First-principles data

K2TlAsCl6 [R3] | hybrid DFT (HSE06) (remark: doubtful: the cell may not be fully relaxed) | theoretical lowest direct bandgap: 3.115 eV
Ag2Pt5 [I4/mmm], on the lattice of Ag2Ru5 | PET-MAD-S 1.6 (machine-learned potential) | wavenumber of the lowest-lying optical phonon at the Brillouin zone centre (negative if imaginary): 42.66 cm⁻¹
Ag2MgHgF6 [R-3] | PET-MAD-S 1.6 (machine-learned potential) (remark: without LO-TO splitting) | highest phonon wavenumber at q = 0 (without LO–TO splitting): 469 cm⁻¹
orthorhombic Y1 Zn2 [Imma] | hybrid DFT (HSE06) | theoretical energy band gap: 0.0 eV
tetragonal Ba1 Cu1 O2 Se1 Sr1 [I4/mmm] | MS0 | density of electronic states g(E) within roughly 0.4 eV on either side of the Fermi level: 0.270 states/eV per atom
W2AlC [P63/mmc], -1.5% biaxial strain in the (10-10) plane | DFT (PBEsol) (remark: without LO-TO splitting) | highest phonon wavenumber at q = 0 (without LO–TO splitting): 717 cm⁻¹
ScGe2NbO8 [I-4] | CAM-B3LYP | theoretical lowest direct bandgap: 7.892 eV | isotropic shear modulus μ (Hill approximation): 95.94 GPa | modulus of elasticity (Hill average): 252.5 GPa | elastic modulus C11: 460.9 GPa | elastic modulus C12: 184.4 GPa | elastic modulus C13: 134.7 GPa
cubic Fe1 Ni3 S4 [P-43m] | DFT (r2SCAN) (remark: doubtful) | V/N: 17 Å^3/atom